First-principles data

SnGeRhVTe6, sheet by optB86b-vdW -> maximum atom-resolved spin moment 1.904 Bohr magnetons
ordered Zr₀.₅Ti₀.₅SSe, 2D slab by r2SCAN -> calculated Eg 0.4 eV
Co₄MoTi (R3̄m) by r2SCAN (remark: doubtful) -> net spin moment 1.1 μB/atom
Al2GaP2As (P3m1), +3% biaxial strain in the (10-10) plane, other dimensions held by GFN1-xTB (tight binding) -> ΔE vs. the undeformed cell 17.47 meV/atom, avg. in-plane stress (+ = tension) 4.036 GPa